DFT results

Within MS1, NiAlIn in F-43m is found to have an energy of mixing from NiIn2 and NiAl2 in the Fm-3m structure of 54.77 meV/atom.